Computed values

HSE06 gives monoclinic Ti$_{5}$WO$_{13}$ (P2$_{1}$/c) a total magnetic moment per atom of 0.00 μB per atom. r2SCAN+rVV10 predicts that CsInTe2 (C2/c) has a volume of 43.1 Å^3/atom. r2SCAN gives hexagonal Na$_{2}$TaNbO$_{4}$ (P$\bar{6}$m2) a volume of 10.8 Å^3/atom. r2SCAN gives cubic LuYFe$_{4}$ (F$\bar{4}$3m) a total magnetic moment per atom of 1.24 μB per atom. r2SCAN+rVV10 with independent particles and HSE06's gap, at long wavelengths gives monoclinic LiMgGa$_{2}$AlTe$_{4}$ (P2$_{1}$/c) a static birefringence Δn (IPA) of 0.149 and an independent-particle refractive index in the long-wavelength limit of 2.76. r2SCAN gives trigonal WSeS (P31m) a clamped-ion dielectric permittivity ε(∞) of 13.87. r2SCAN+U gives orthorhombic VO$_{2}$F (Cmcm) an ε$_{s}$ of 48.9. r2SCAN predicts that rhombohedral Ba$_{4}$Bi$_{3}$SnO$_{12}$ (R$\bar{3}$) has a heat of formation of -2.09 eV/atom.